{"compound": "Ti₆SnSb₂", "system": "slab model of the (10-10) surface, about 12 Å thick (on the ordered crystal's own axes), with Ta for the outermost Ti", "method": "LDA", "calculated E_gap [eV]": 0.00}
{"compound": "Nb₂Co₂In(101)", "space_group": "P4/mbm, No. 127", "system": "8.4 Å film", "method": "HSE06", "calculated E_gap [eV]": 0.00}
{"compound": "CuO₂Br", "system": "slab model of the (11-20) surface, about 9 Å thick (on the ordered crystal's own axes)", "method": "HSE06", "calculated E_gap [eV]": 0.00}
{"compound": "Pt₄Au₅", "space_group": "I4/mmm, No. 139", "method": "HSE06", "calculated E_gap [eV]": 0.00}